monoclinic HfO2 (P21/c), C on O's site next to N on O's site, charge 0, spin 1/2, on the O site with 4 Hf at a mean 2.20 Å and the O site with 3 Hf at a mean 2.08 Å, about C1 symmetry, nucleus: O with 3 Hf at 2.02 to 2.14 Å, 2.92 Å from the atom with the most spin by PBEsol on HSE06 geometries (remark: this charge is never the stable one; the sign means little, as η is near 1) -> quadrupole coupling eQVzz/h of ¹⁷O -0.43 MHz
alpha-quartz O$_2$Si (P3$_2$21), F-Al pair ($\mathrm{F_{O}}$–$\mathrm{Al_{Si}}$), charge -1, spin 1/2, about C1 symmetry, nucleus: O with 2 Si at 1.60 to 1.65 Å, 1.65 Å from the atom with the most spin by r2SCAN on HSE06 geometries (remark: this charge is never the stable one) -> quadrupole coupling eQVzz/h of ¹⁷O -5.51 MHz, net spin on the atom (in its Voronoi cell) 0.026 electrons